Q: What does harmonic transition-state theory on r2SCAN+rVV10//rev-vdW-DF2 give for the reaction Ru(cymene)(tmm)* → Ru(cyclo[C(CH(CH3)2)CHCHC(CH2)CHCH])(tmm)* + H* on Ru(0001) (cymene: p-cymene, tmm: trimethylenemethane) (remark: the same calculation in rev-vdW-DF2 missed its lab check on barriers; an adsorbate's ring lies on the surface, and has nearly left its metal)?
A: The log10 of the reverse reaction rate per site in s⁻¹ at unit coverages and 300 °C is -22.0.